Ga$_8$PN$_5$As$_2$ in No. 44 was studied in PBEsol, where its density of states within about 0.4 eV of the Fermi level equals 0.095 states/eV per atom and its energy of mixing from Ga4P3As and Ga4N3As in the Amm2 structure equals 50.13 meV/atom.

Within LDA, MoSiC$_2$ in No. 156 is found to have a density of states within about 0.2 eV of the Fermi level of 0.326 states/eV per atom and a mean Fermi velocity of 3.382 10⁵ m/s.